{"formula": "CoAg2Cu2", "sg": "I4/mmm", "case": "under biaxial strain of -1% in the (001) plane", "xc": "DFT-PBEsol", "lattice constant a [Å]": 2.698, "lattice constant c [Å]": 18.23, "density [g/cm³]": 10.06, "mean distance to the nearest neighbour [Å]": 2.555, "shortest distance from Cu to its first shell of neighbours [Å]": 2.460, "longest distance from Cu to its first shell of neighbours [Å]": 3.107}